DFT results

magnesium tantalum germanide (MgTaGe), (001) film, roughly 14 angstroms thick, using the ordered phase's crystallographic axes
functional: optB88-vdW
remark: doubtful
work function φ: 3.99 eV

yttrium zirconium arsenide (Y₂ZrAs₃) (space group I4/mmm, tetragonal)
functional: HISS
density of states N(E) averaged over approximately EF ± 0.2 eV: 0.229 states/eV per atom